Formula; System; Theory; Remark; Result
amorphous SiO2 with 4.1 OH per nm²; "reaction O-H* + O-NbF4* → (O)2NbF3* + HF (later ligand exchange; following O-H* + NbF5 → O-NbF4* + HF; the grafted Nb is bonded to one O and one OH of the surface), 1.45 nm² cell"; r²SCAN+rVV10; "one patch of a glass that a learned potential made; the saddle may be that of another motion"; "Bader charge of the reacting Nb atom at the transition state 3.03 e; Bader charge of the reacting F atom at the transition state -0.72 e"
clean (110) surface of niobium; etch step CF4(g) → CF (on 3 Nb) + 3 F (each on 3 Nb) (CF4 breaking its C-F bond), 1.23 nm² cell; r²SCAN+rVV10; -; "Bader charge of the reacting Nb atom at the transition state 0.02 e; Bader charge of the reacting C atom at the transition state 2.38 e; Bader charge of the reacting F atom at the transition state -0.70 e"